Simulation summary

HSE predicts that the (100) facet of Nb-Au compound NbAu (Cmme) (t_film = 3.6 Å) has a density of states within about 0.2 eV of the Fermi energy of 0.540 states/eV per atom.

MS-B86bl gives ordered Zr0.2Ti0.8(001) surface (I4/m) (t_film = 8.3 Å) a density of states within about 0.2 eV of the Fermi energy of 1.930 states/eV per atom.

r²SCAN predicts that the (110) facet of Cr-Al compound Cr4Al (I4/m) (t_film = 13.6 Å) has a density of states within about 0.2 eV of the Fermi energy of 0.583 states/eV per atom.

HSE predicts that the tantalum vanadium carbide TaV5C4 (C2/m) has a density of states within about 0.2 eV of the Fermi energy of 0.358 states/eV per atom.

GGA-PBEsol predicts that Ti2PBi(11-20) surface (P63/mmc) (t_film = 3.6 Å) has a density of states within about 0.2 eV of the Fermi energy of 0.750 states/eV per atom.

r²SCAN gives the (100) facet of zirconium nitride Zr3N2 (Immm) (t_film = 9.8 Å) a density of states within about 0.2 eV of the Fermi energy of 0.610 states/eV per atom.

HSE gives the (101) facet of Hf-Au-In compound Hf2Au2In (P42/mnm) (t_film = 10.2 Å) a density of states within about 0.2 eV of the Fermi energy of 0.431 states/eV per atom.

r²SCAN gives Ni3GeSi(11-20) surface (P-6m2) (t_film = 5.7 Å) a density of states within about 0.2 eV of the Fermi energy of 0.543 states/eV per atom.

r²SCAN gives the (101) facet of Hf-Cu-Zn compound Hf4CuZn (P4/mcc) (t_film = 5.9 Å) a density of states within about 0.2 eV of the Fermi energy of 1.194 states/eV per atom.

TM gives V (Fd-3m) a density of states within about 0.2 eV of the Fermi energy of 1.490 states/eV per atom.

r²SCAN predicts that Y2GeSb(001) surface (Cmcm) (t_film = 8.2 Å) has a density of states within about 0.2 eV of the Fermi energy of 0.340 states/eV per atom.

GGA-PBEsol gives the (110) surface of ScNi (Pm-3m) (17.7 Å film) a density of states within about 0.2 eV of the Fermi energy of 0.680 states/eV per atom.

r²SCAN gives the (110) facet of hafnium zirconium niobium nitride HfZr3NbN5 (I4mm) (t_film = 9.0 Å) (remark: doubtful: the cells may differ in a second way, such as a distortion that only some of them made, so their differences needn't come from the stated change) a density of states within about 0.2 eV of the Fermi energy of 0.249 states/eV per atom.

r²SCAN gives beta-MoB(100) surface (t_film = 9.4 Å) a density of states within about 0.2 eV of the Fermi energy of 0.514 states/eV per atom.

HSE predicts that the (111) surface of Co (Fm-3m) (10.0 Å film) has a density of states within about 0.2 eV of the Fermi energy of 0.251 states/eV per atom, a spin polarisation of the electronic states near the Fermi level of -13.13 % and a maximum local spin moment of 2.107 Bohr magnetons.

HSE predicts that the tantalum molybdenum silicide TaMo2Si6 (C2/m) has a density of states within about 0.2 eV of the Fermi energy of 0.244 states/eV per atom.

v2-sregTM predicts that the (100) surface of ZrGaSe (P4/nmm) (3.7 Å film) has a density of states within about 0.2 eV of the Fermi energy of 0.497 states/eV per atom.

r2SCAN+rVV10 gives the (10-10) surface of YCuPb (P63mc) (15.8 Å film) a density of states within about 0.2 eV of the Fermi energy of 0.361 states/eV per atom.

OFR2 predicts that the tantalum nickel germanide Ta2NiGe (P21/m) has a density of states within about 0.2 eV of the Fermi energy of 0.754 states/eV per atom.

r²SCAN predicts that the (010) surface of AgSnCrSe3 (Cmcm) (14.4 Å film) has a density of states within about 0.2 eV of the Fermi energy of 0.103 states/eV per atom, a spin polarisation of the electronic states near the Fermi level of 82.79 % and a maximum local spin moment of 3.072 Bohr magnetons.

AM05 predicts that the (110) facet of Ni-Au compound NiAu4 (I4/m) (t_film = 13.4 Å) has a density of states within about 0.2 eV of the Fermi energy of 0.540 states/eV per atom.

r2SCAN+rVV10 gives the (100) surface of VNi3 (Pmmn) (4.0 Å film) a density of states within about 0.2 eV of the Fermi energy of 1.149 states/eV per atom.

DFT-LDA predicts that the (110) facet of Au-Ag-Sn compound Au4Ag3Sn2 (C2/m) (t_film = 7.7 Å) has a density of states within about 0.2 eV of the Fermi energy of 0.347 states/eV per atom.

HSE03 predicts that a free-standing 2D crystal of vanadium nickel telluride VNi2Te3 (P21/m) (2-layer-thick film) has a density of states within about 0.2 eV of the Fermi energy of 0.351 states/eV per atom.

OFR2 gives the (11-20) surface of SrNi2Ge (R-3m) (4.1 Å film) a density of states within about 0.2 eV of the Fermi energy of 0.468 states/eV per atom.

r²SCAN predicts that the (100) facet of Ni-Ag-Cu compound NiAgCu2 (I4/mmm) (t_film = 5.6 Å) (remark: doubtful) has a density of states within about 0.2 eV of the Fermi energy of 0.519 states/eV per atom.

GGA-PBEsol gives the Co-Ni-Al compound CoNi2Al4 (R-3m) a density of states within about 0.2 eV of the Fermi energy of 0.275 states/eV per atom, an isotropic shear modulus μ (Hill approximation) of 102.1 GPa, an isotropic Young's modulus in the Voigt–Reuss–Hill (VRH) scheme of 250.6 GPa, a c11 of 294.1 GPa, a c12 of 94.09 GPa and a c13 of 77.63 GPa.

DFT-LDA gives the (110) surface of TiFe2Ga (Fm-3m) (6.1 Å film) a density of states within about 0.2 eV of the Fermi energy of 1.094 states/eV per atom and a maximum local spin moment of 1.136 Bohr magnetons.

HSE predicts that the vanadium molybdenum silicide V3Mo3Si2 (R32) has a density of states within about 0.2 eV of the Fermi energy of 0.310 states/eV per atom.

vdW-DF2 predicts that the (010) surface of Sr2Pt2In (C2/c) (5.9 Å film) has a density of states within about 0.2 eV of the Fermi energy of 0.498 states/eV per atom.

GGA-PBEsol gives the (11-20) facet of Ni-Cu compound Ni5Cu (P-6m2) (t_film = 4.9 Å) a density of states within about 0.2 eV of the Fermi energy of 1.764 states/eV per atom, a spin polarisation of the electronic states near the Fermi level of -78.00 % and a maximum local spin moment of 0.763 Bohr magnetons.

r2SCAN+rVV10 gives the (100) facet of nickel gallium silicide Ni5Ga2Si (I4/mmm) (t_film = 9.1 Å) a density of states within about 0.2 eV of the Fermi energy of 0.722 states/eV per atom.